{"compound": "BaNb2O6", "space_group": "C2/m", "system": "(010) surface, 7.8 Å film", "method": "DFT (r2SCAN)", "surface energy γ [J m-2]": 0.71}
{"compound": "monoclinic Ga2SSeTe", "space_group": "Cc, no. 9", "system": "(010) surface, 13.7 Å film", "method": "DFT (PBEsol)", "surface energy γ [J m-2]": 0.56}
{"compound": "trigonal HgSbAs", "space_group": "P3m1, no. 156", "system": "(11-20) surface, 15.8 Å film", "method": "DFT (PBEsol)", "surface energy γ [J m-2]": 0.44}
{"compound": "tetragonal MnGaGe", "space_group": "I4/mmm, no. 139", "system": "(100) surface, 7.8 Å film", "method": "MACE-MPA-0 (machine-learned potential)", "surface energy γ [J m-2]": 1.13}
{"compound": "IrNi3CuAl5", "space_group": "P4mm", "system": "(110) surface, 6.2 Å film", "method": "hybrid DFT (HSE06)", "remark": "doubtful: it includes the strain energy of another functional's geometry", "surface energy γ [J m-2]": 1.71}
{"compound": "Ca2LaTaO6", "space_group": "C2/m", "system": "(010) surface, 5.9 Å film", "method": "DFT (PBEsol)", "surface energy γ [J m-2]": 0.90}
{"compound": "rhombohedral MgNi4P2", "space_group": "R-3m, no. 166", "system": "(11-20) surface, 3.8 Å film", "method": "DFT (r2SCAN)", "surface energy γ [J m-2]": 1.47}
{"compound": "tetragonal Co2ZnSi", "space_group": "P4/mmm, no. 123", "system": "(110) surface, 11.4 Å film", "method": "hybrid DFT (HSE06)", "remark": "doubtful: it includes the strain energy of another functional's geometry", "surface energy γ [J m-2]": 1.98}